First-principles data

- K2FeVBr6 (P21/c): r²SCAN+U volume per atom 28 Å³/atom
- Hg₂AuSe₂F (C2/m, No. 12): r²SCAN+D4 magnetization M 0.0 μ_B/atom
- KTlPo (F4̄3m, No. 216): PBE volume per atom 47 Å³/atom
- Cs₂Sr(O₂)₂ (I4̄2d, No. 122): r2SCAN mass density 4.83 g/cm3, formation energy with respect to competing phases 3 meV/atom, cohesive energy per atom 3.65 eV per atom
- RbNaHg₂Cl₆ (Pmn2₁, No. 31): HSE06 calculated Eg (direct) 3.69 eV
- K₃Mg₂SbO₆ (C2/m, No. 12): r2SCAN volume per atom 13 Å³/atom
- CsCrICl2 (P42/mcm): r²SCAN+U mass density 3.90 g/cm3, formation energy with respect to competing phases 66 meV/atom
- BaTe (Cmcm, No. 63): PBE magnetization M 0.0 μ_B/atom
- Al₂CrMoO₆ (R3, No. 146): r²SCAN+U mass density 5.13 g/cm3, formation energy with respect to competing phases 54 meV/atom
- CaCoNi₂ (R3̄m, No. 166): r2SCAN magnetization M 0.7 μ_B/atom
- LaAu₂ (P6̄2m, No. 189), no spin: r2SCAN mass density 12.38 g/cm3, cohesive energy per atom 4.46 eV per atom, Fermi-level density of states 0.72 per eV per atom
- ScInF6 (R-3): r2SCAN volume per atom 15 Å³/atom
- ZrHgGeTe (P4/nmm, No. 129): r2SCAN volume per atom 25 Å³/atom
- SmMnCoSiC (C2/m, No. 12): r2SCAN volume per atom 14 Å³/atom
- GeIBr₂ (C2/m, No. 12): r²SCAN+rVV10 formation energy -0.5 eV per atom
- Rb₄CuO₂I₂ (Fmmm, No. 69): r²SCAN+rVV10 magnetization M 0.0 μ_B/atom